[r2SCAN+rVV10 with HSE06 band edges] P63/mmc BaAgP(10-12) on F-43m InAs(110): valence band lineup (BaAgP measured from InAs) = 0.55 eV, conduction band lineup (BaAgP measured from InAs) = 1.00 eV
[r2SCAN+rVV10 with HSE06 band edges] Fm-3m Li2Te(111) on P-1 Bi4O7(010): valence band lineup (Li2Te measured from Bi4O7) = 1.31 eV, conduction band lineup (Li2Te measured from Bi4O7) = 2.14 eV